{"compound": "a-InGaO (In:Ga = 1:2)", "system": "O atom (bonded to 2 In and 2 Ga; to 1 In and 2 Ga without the defect; 3.43 Å from the defect) at interstitial H (charge -1; as H on metal; nearest metals Ga at 1.6 Å, In at 2.1 Å, Ga at 2.8 Å, Ga at 2.8 Å and Ga at 2.8 Å)", "method": "LAK on r2SCAN geometries", "remark": "such values missed their lab check; a learned potential made the glass; usually not the lowest form at this charge", "¹⁷O quadrupolar coupling constant C_Q [MHz]": 4.05}
{"compound": "amorphous In-Ga-Zn-O (In:Ga:Zn = 1:1:4)", "system": "O atom (bonded to 2 In and 2 Zn; 3.09 Å from the defect) at interstitial H (charge -1; as H on metal; nearest metals Zn at 1.6 Å, Zn at 1.7 Å, In at 2.9 Å, In at 2.9 Å and Zn at 3.0 Å)", "method": "HSE06 on r2SCAN geometries", "remark": "such values missed their lab check; a learned potential made the glass; usually not the lowest form at this charge", "¹⁷O quadrupolar coupling constant C_Q [MHz]": -2.47}
{"compound": "a-GaZnO (Ga:Zn = 2:1)", "system": "O atom (bonded to 2 Ga and 2 Zn; 3.35 Å from the defect) at interstitial H (charge +1; as a hydroxyl; nearest metals Ga at 2.3 Å, Ga at 2.5 Å, Ga at 2.5 Å, Ga at 2.7 Å and Zn at 2.8 Å)", "method": "HSE06 on r2SCAN geometries", "remark": "such values missed their lab check; a learned potential made the glass; includes a lasting rearrangement of the glass", "¹⁷O quadrupolar coupling constant C_Q [MHz]": -3.20}
{"compound": "a-InZnO (In:Zn = 1:3)", "system": "O atom (bonded to 1 In and 3 Zn; 3.20 Å from the defect) at an O vacancy (charge 0; the missing O was bonded to 1 In and 3 Zn; nearest metals Zn at 1.8 Å, Zn at 1.9 Å, In at 2.2 Å, Zn at 2.8 Å and Zn at 3.4 Å)", "method": "LAK on r2SCAN geometries", "remark": "such values missed their lab check; a learned potential made the glass", "¹⁷O quadrupolar coupling constant C_Q [MHz]": 3.12}
{"compound": "a-GaZnO (Ga:Zn = 5:1)", "system": "O atom (bonded to 2 Ga and 1 Zn; 3.61 Å from the defect) at interstitial H (charge -1; as a hydroxyl; nearest metals Zn at 2.5 Å, Ga at 2.5 Å, Ga at 2.6 Å, Ga at 2.6 Å and Ga at 2.8 Å)", "method": "DFT (r2SCAN)", "remark": "such values missed their lab check; a learned potential made the glass; metals trap two of the electrons", "¹⁷O quadrupolar coupling constant C_Q [MHz]": 5.65, "η (EFG)": 0.38}
{"compound": "amorphous In-Ga-Zn-O (In:Ga:Zn = 1:4:1)", "system": "O atom (bonded to 1 In, 2 Ga and 1 Zn at 1.88 to 2.40 Å), defect-free, quenched sample 5", "method": "HSE06 on r2SCAN geometries", "remark": "such values missed their lab check; a learned potential made the glass", "¹⁷O quadrupolar coupling constant C_Q [MHz]": -4.27}
{"compound": "Ga₂O₃ in the amorphous state", "system": "O atom (bonded to 3 Ga at 1.82 to 1.94 Å) (the higher in coupling of 2 such), defect-free, quenched sample 8", "method": "HSE06 on r2SCAN geometries", "remark": "such values missed their lab check; a learned potential made the glass", "¹⁷O quadrupolar coupling constant C_Q [MHz]": 6.85}
{"compound": "amorphous In-Ga-Zn-O (In:Ga:Zn = 3:1:1)", "system": "O atom (bonded to 3 In; 3.09 Å from the defect) at an O vacancy (charge +2; the missing O was bonded to 1 In and 2 Ga; nearest metals Ga at 2.1 Å, Ga at 2.2 Å, In at 2.8 Å, In at 3.4 Å and In at 3.5 Å)", "method": "HSE06 on r2SCAN geometries", "remark": "such values missed their lab check; a learned potential made the glass", "¹⁷O quadrupolar coupling constant C_Q [MHz]": 4.28}
{"compound": "amorphous In-Ga-Zn-O (In:Ga:Zn = 2:3:1)", "system": "O atom (bonded to 1 In and 2 Ga; 2.94 Å from the defect) at an O vacancy holding one H (charge +1; as H on metal; the missing O was bonded to 2 In and 2 Ga; nearest metals Ga at 1.9 Å, In at 2.3 Å, Ga at 2.5 Å, In at 2.8 Å and Ga at 3.6 Å)", "method": "HSE06 on r2SCAN geometries", "remark": "such values missed their lab check; a learned potential made the glass", "¹⁷O quadrupolar coupling constant C_Q [MHz]": 6.05}
{"compound": "a-GaZnO (Ga:Zn = 1:1)", "system": "O atom (bonded to 1 Ga and 3 Zn; 3.19 Å from the defect) at an O vacancy (charge +2; the missing O was bonded to 1 Ga and 3 Zn; nearest metals Ga at 2.1 Å, Zn at 2.7 Å, Zn at 2.8 Å, Zn at 2.9 Å and Ga at 3.2 Å)", "method": "DFT (r2SCAN)", "remark": "such values missed their lab check; a learned potential made the glass; includes a lasting rearrangement of the glass", "¹⁷O quadrupolar coupling constant C_Q [MHz]": 2.16, "η (EFG)": 0.73}
{"compound": "amorphous In-Ga-Zn-O (In:Ga:Zn = 4:1:1)", "system": "O atom (bonded to 4 In; 3.39 Å from the defect) at an O vacancy with one H 4.0 Å away (charge -1; as H on metal; the missing O was bonded to 4 In; the metals nearest to the vacant site are In at 1.7 Å, In at 1.9 Å, In at 2.0 Å, Zn at 3.7 Å and Ga at 3.8 Å)", "method": "HSE06 on r2SCAN geometries", "remark": "such values missed their lab check; a learned potential made the glass; metals trap two of the electrons, and in HSE06 such forms are almost never as stable as charge +1", "¹⁷O quadrupolar coupling constant C_Q [MHz]": -2.74}
{"compound": "amorphous In-Ga-Zn-O (In:Ga:Zn = 2:1:1)", "system": "O atom (bonded to 1 In, 1 Ga and 2 Zn at 1.88 to 2.23 Å), defect-free, quenched sample 8", "method": "HSE06 on r2SCAN geometries", "remark": "such values missed their lab check; a learned potential made the glass", "¹⁷O quadrupolar coupling constant C_Q [MHz]": 4.11}